DFT results

formula & symmetry & case & functional & remark & result \\
\hline
ordered ZrS0.5Se1.5 & - & sheet, in the Sn2SSe3 lattice & HSE06 hybrid DFT & doubtful & electron affinity χ 4.97 eV \\
CoZnAsBr & R3m & - & DFT (PBEsol) & - & average volume per atom 19.5 A^3/atom \\
tetragonal Pt3VSr8O16 & I-4 & - & r2SCAN meta-GGA & - & magnetization M 0.04 μB per atom \\
rhombohedral Al2YLaO6 & R32 & +1.2% isotropic strain within the (0001) plane & DFT (PBEsol) & - & length of lattice vector a 5.373 Å; unit-cell parameter c 12.78 Å; crystallographic density Dx 5.891 g/cm^3; average nearest-neighbor distance 1.997 Å; minimum first-shell distance around Al 1.900 Å; longest Al bond length in the first coordination shell 1.925 Å \\
HfTi3N4 & Pm-3m & - & DFT-LDA & - & computed band gap Eg 0.00 eV \\
orthorhombic NiCo8Ti2Ta & Pmm2 & - & MACE-MPA-0 (machine-learned potential) & - & average volume per atom 11.9 A^3/atom \\
monoclinic WSnO5 & Pm & - & DFT (PBE) & - & average volume per atom 14.0 A^3/atom \\
tetragonal ordered Zr0.5Ti0.5Se2 & P4/mmm & - & DFT (PBE) & - & computed band gap Eg 0.00 eV \\
B1 HfN & - & -1.5% biaxial strain in (001), no Poisson relaxation & LDA+SOC & - & density of states within about 0.2 eV of the Fermi energy 0.289 states/eV per atom; ⟨vF⟩ 11.05 10⁵ m/s \\
monoclinic MnZnTe2 & C2/m & - & DFT (PBE) & - & average volume per atom 24.0 A^3/atom \\
Hf2Nb2TiC5 & I4mm & at 8 GPa & DFT (PBEsol) & - & average volume per atom 11.0 A^3/atom \\
WPt & P4/mmm & -1.5% uniaxial strain along [110] & EAM (force field) & - & strain-induced change in total energy -0.167 meV per atom; applied uniaxial stress (σ > 0 for tension) 0.229 GPa \\